DFT results

A neutral Se vacancy defect (next to 1 Cd and 3 Hg) in CdHgSSe (space group No. 8) (32 atoms per supercell) was studied in DFT-PBEsol, where its average outward displacement of the defect's nearest neighbors equals -0.323 Å and its largest atomic shift in the host crystal equals 1.015 Å.